Compound; Space group; System; Method; Remark; Potential energy over the perfect crystal's (at the trajectory's highest frame) [eV]
GaP; F-43m, cubic; P recoil, 144-atom simulation box at 0 K, one trajectory at recoil energy 17.2 eV, 4 bonded Ga neighbours, knock-on along [0.17 -1 0.01] at 48° to the direction towards one of them, Ga atom 4.2 Å forward along the recoil axis and 1.6 Å off it; HSE06 on r²SCAN geometries; not checked against measurements; 13.16
AlF3; -; F recoil, α-AlF3 structure, PKA bonded to 2 Al, 176-atom cell, T = 0 K, PKA direction [-0.58 -0.37 0.94 1], 82° off the closest bond direction, path passing 0.9 Å from the F atom 2.8 Å downstream, one run with E_PKA = 18.8 eV; PBEsol on r²SCAN geometries; not checked against measurements; 12.25